DFT results

With r2SCAN, we obtain for MoTiGe (space group Pnma, no. 62) a shear modulus of 96 GPa and a Young modulus of 247 GPa. Calculations on a (0 0 1) slab of Mn3P (space group I-4, no. 82) with r2SCAN yield a surface energy per unit area of 1.49 J/m².